distorted form of the adsorbate-free c-TaN(100) surface, surface Ta atom (bonded to 5 N, and to C of the adsorbate; 0.4 Å below the adsorbate-free surface's top heavy atom; one of 2 alike) beside reacted CF3 (split into CF2 (on Ta) and F (on Ta)), θ = 0.65 nm⁻² by RPBE ΔSCF on r2SCAN+rVV10 geometries (remark: its lab check passed, but had no case like this; the thin slab distorts; the surface is metastable, as it has a lower form; the slab is probably too thin, so it may be 0.4 eV off; other products may be lower) → Ta 4f7/2 binding energy shift relative to the substrate peak -0.53 eV